Simulation summary

orthorhombic Ru2YCP [Cmcm, No. 63], (100) surface, 5.6 Å thick layer
functional: r2SCAN
workfunction: 4.00 eV

tetragonal ScCaSe2 [P4/nmm, No. 129], (100) surface, 4.0 Å thick layer
functional: PBEsol
workfunction: 2.70 eV

NbCr [Pm-3m], (110) surface, 4.3 Å film
functional: HSE06
workfunction: 4.31 eV

trigonal SnPb2S2Te [P-3m1, No. 164], (11-20) surface, 6.4 Å thick layer
functional: LAK
workfunction: 3.96 eV

TaMn [Pm-3m], (110) surface, 10.7 Å film
functional: r²SCAN+rVV10
workfunction: 4.84 eV

ZrVSb, (100) film, about 8 Å thick (on the ordered crystal's own axes)
functional: HSEsol
workfunction: 4.24 eV

MgTaIr2 [P4/mmm], (110) surface, 6.3 Å film
functional: vdW-DF3-opt1
workfunction: 4.82 eV

Hf4InSn [P4/mcc], (101) surface, 8.6 Å film
functional: HSE06
workfunction: 3.80 eV

InPt5, (010)-oriented slab, thickness ≈ 12 Å, Ni substituted for the outermost Pt
functional: PBEsol
workfunction: 4.75 eV

trigonal Zr3Hf2N4 [P-3m1, No. 164], (10-10) surface, 11.1 Å thick layer
functional: r²SCAN+SOC
workfunction: 3.60 eV

TiMo4 [R-3m], (0001) surface, 13.6 Å film
functional: r²SCAN+rVV10
workfunction: 4.02 eV

PtAl4Ge [P4/mmm], (101) surface, 10.3 Å film
functional: PBEsol
workfunction: 3.98 eV

La2HfZrPt2 [Ibam], (001) surface, 9.3 Å film
functional: r2SCAN
workfunction: 3.02 eV

GeP [P-3m1], sheet, 4 layers
functional: rev-vdW-DF2
workfunction: 4.82 eV

YScGa, (100) film, about 8 Å thick (on the ordered crystal's own axes), with Cd for the outermost Ga
functional: r2SCAN
workfunction: 3.68 eV

hexagonal IrScY [P-62m, No. 189], (10-10) surface, 6.1 Å thick layer
functional: HLE17
workfunction: 3.13 eV

TaPd [P4/mmm], (110) surface, 3.9 Å film
functional: LDA
workfunction: 4.48 eV

CuNi2Co2, (10-10)-oriented slab, film thickness ~8 Å, plane indexed on the ordered lattice, Ir replacing the outermost Ni atoms
functional: HSE12s
remark: doubtful
workfunction: 4.38 eV

monoclinic RuCoP2 [P21/m, No. 11], (001) surface, 17.3 Å thick layer
functional: r2SCAN
workfunction: 5.28 eV

tetragonal Ag3Pt2 [I4/mmm, No. 139], (101) surface, 5.5 Å thick layer
functional: HSE06
workfunction: 4.68 eV

tetragonal NiPdCo2 [I-4m2, No. 119], (100) surface, 7.3 Å thick layer
functional: BLYP
workfunction: 4.27 eV

orthorhombic Mo2V [Cmcm, No. 63], (010) surface, 6.5 Å thick layer
functional: r²SCAN+D3(BJ)
workfunction: 4.70 eV

Bi2AuPtBa, (100)-oriented slab, film thickness ~10 Å, plane indexed on the ordered lattice, As replacing the outermost Bi atoms
functional: PBEsol
workfunction: 3.72 eV

triclinic Cu5Ag4 [P-1, No. 2], (001) surface, 5.8 Å thick layer
functional: HSE06
remark: doubtful
workfunction: 4.03 eV